Computed values

| compound | symmetry | system | method | remark | result | lab value |
|---|---|---|---|---|---|---|
| NaBiF6 | R-3, rhombohedral | - | HSEsol | - | computed band gap 5.75 eV | - |
| CsAuTlIn3 | Cmcm, orthorhombic | - | r2SCAN+rVV10 | - | crystallographic density Dx 8.39 g/cm³; E_hull (compound itself excluded from the hull) 99 meV per atom; cohesive energy of the solid 2.65 eV atom⁻¹; total density of states (TDOS) at EF 0.52 per eV per atom | - |
| RbLaSi2Te2O12 | P312 | - | r2SCAN+rVV10 | - | E_f -2.25 eV atom⁻¹ | - |
| Ta2C | P63mc, hexagonal | - | DFT-PBEsol | - | E_f -0.59 eV atom⁻¹ | Ta2C (P-3m1): formation enthalpy = -197.5 kJ/mol (298 K) |
| Ba4Ni2Ir3In | P2/m, monoclinic | - | DFT-r2SCAN | the magnetic order is undecided | maximum magnetic moment on an individual atom 0.39 Bohr magnetons; spontaneous magnetization 0.00 T; absolute value of the spin polarization at EF 11 %; min(E_non-FM) − EFM 0.0 meV per magnetic atom | - |
| NbW2S5Cl | Pm, monoclinic | - | HSE06+D3 | - | E_f -1.06 eV atom⁻¹ | - |
| Fe2RhBO6 | P212121, orthorhombic | (100) slab | r2SCAN+U | - | semilocal ionisation potential IP = E_vac − EV 6.46 eV; depth of the conduction band minimum below the vacuum level in semilocal DFT 4.81 eV | - |
| ThSiS4 | I41/amd, tetragonal | - | DFT-HSE06 | - | computed direct gap Eg^dir 2.74 eV; computed band gap including spin-orbit coupling 2.59 eV | - |
| Mg2MnN2 | Ibca, orthorhombic | neutral magnesium monovacancy | r2SCAN+rVV10 | - | vacancy-induced Δμ_tot 2 Bohr magnetons | - |
| Ag3As2O7 | Pnma, orthorhombic | - | DFT-r2SCAN | - | crystallographic density Dx 5.62 g/cm³; cohesive energy of the solid 3.70 eV atom⁻¹; total density of states (TDOS) at EF 0.318 per eV per atom | - |
| Ba4La2Fe3GaO12F2 | P4mm | - | r2SCAN+U | - | average volume per atom 14.1 Å³ per atom | - |
| NaNbN2 | R32, rhombohedral | - | DFT-r2SCAN | - | crystallographic density Dx 3.21 g/cm³; E_hull (compound itself excluded from the hull) 77 meV per atom; cohesive energy of the solid 5.19 eV atom⁻¹ | - |